PBEsol ΔSCF on r2SCAN+rVV10 geometries run on bare Al(111), C atom (bonded to 3 H and C; one of 2 alike) of intact adsorbed iPrOH, coverage 0.91 per nm² (remark: its lab check passed, but had no case like this; the hole is probably overscreened in this small cell; a charge-transfer final state, so the main line may lie higher) finished: C 1s core-level binding energy relative to EF (calibrated against one experimental peak) = 286.14 eV
PBEsol ΔSCF on r2SCAN+rVV10 geometries run on ZrO2(-111) (monoclinic, hydroxylated, bridging OH at 4.5 nm⁻²), C atom (in C2H6NZr; bonded to 3 H and N; one of 2 alike) of the adsorbed product of the step O-H* + (O)2Zr(NMe2)2* → (O)3Zr(NMe2)* + HNMe2 (earlier: Zr(NMe2)4 binds at O-H and loses NMe2 as HNMe2, then the grafted group loses NMe2 as HNMe2 to another O-H), θ = 0.75 nm⁻² (remark: its lab check passed, but had no case like this; the product may have lower forms) finished: binding energy Eb of the carbon 1s level with respect to the vacuum level of the surface without adsorbates (calibrated to one measured line) = 290.02 eV
HSE06 ΔSCF on r2SCAN+rVV10 geometries run on (-111)-oriented monoclinic HfO2 after surface hydroxylation (2.3 × 10¹⁴ terminal and 2.3 × 10¹⁴ bridging OH groups/cm²), C atom (bonded to 3 H and Zn) of intact adsorbed ZnMe2, θ = 0.76 nm⁻² (remark: its lab check passed, but had no case like this) finished: binding energy Eb of the carbon 1s level with respect to the vacuum level of the surface without adsorbates (calibrated to one measured line) = 288.43 eV
RPBE ΔSCF on r2SCAN+rVV10 geometries run on bare Ir(111) slab, C atom (in C10H9Co2O4; bonded to O and Co; one of 2 alike) of reacted dicobalt hexacarbonyl tert-butylacetylene (split into C10H9Co2O4 (on Ir), 2 × CO (on Ir) and H (on Ir)), θ = 0.63 nm⁻² (remark: its lab check passed, but had no case like this; other products may be lower) finished: C 1s core-level binding energy relative to EF (calibrated against one experimental peak) = 285.59 eV
PBEsol ΔSCF on r2SCAN+rVV10 geometries run on bare β-Ga2O3(010), C atom (in C4H12NSi; bonded to 3 H and N; 2.3 Å above the adsorbate-free surface's top heavy atom) of reacted SiMe2(NMe2)2 (split into C4H12NSi (on Ga and O) and C2H6N (on Ga)), coverage 0.73 per nm² (remark: its lab check passed, but had no case like this; the surface is metastable, as it has a lower form; other products may be lower) finished: binding energy Eb of the carbon 1s level with respect to the vacuum level of the surface without adsorbates (calibrated to one measured line) = 291.27 eV
r2SCAN ΔSCF on r2SCAN+rVV10 geometries run on (0001)-oriented β-Si3N4 with surface concentrations of 6.0 × 10¹⁴ NH2/cm² and 6.0 × 10¹⁴ NH/cm², C atom (in a molecule with no bond to the surface; bonded to O and Co; one of 6 alike) of intact adsorbed dicobalt hexacarbonyl tert-butylacetylene, θ = 0.67 nm⁻² (remark: its lab check passed, but had no case like this; less sure, as electrons probably drifted into a level that the hole pulls down) finished: binding energy Eb of the carbon 1s level with respect to the vacuum level of the surface without adsorbates (calibrated to one measured line) = 292.25 eV
PBEsol ΔSCF on r2SCAN+rVV10 geometries run on bare Mo(110) slab, C atom (bonded to H, 2 C and Hf, and to Mo of the surface) of intact adsorbed HfCp(NMe2)3, θ = 0.89 nm⁻² (remark: its lab check passed, but had no case like this; partly dissociated, with a bond stretched by over 18%) finished: C 1s core-level binding energy relative to EF (calibrated against one experimental peak) = 284.17 eV
PBEsol ΔSCF on r2SCAN+rVV10 geometries run on bare TiN(100), C atom (in CO; bonded to O, and to Ti of the surface) of the adsorbed product of the step CCTBA → CO* + C11H10Co2O5* (CCTBA dissociates at its Co-C bond), coverage 0.86 per nm² (remark: its lab check passed, but had no case like this; the product may have lower forms) finished: C 1s core-level binding energy relative to EF (calibrated against one experimental peak) = 285.97 eV